Computed values

Within PET-MAD-S 1.6 (machine-learned potential), Ba$_2$MgBi$_2$ (#72) is found to have a volume of 40.2 Å³/atom.
Within HSE06, ZrVCu$_2$Ga$_4$ (#99) (remark: doubtful: the cells may be in different spin or electronic states, so their differences needn't come from the stated change) is found to have a volume of 15.3 Å³/atom.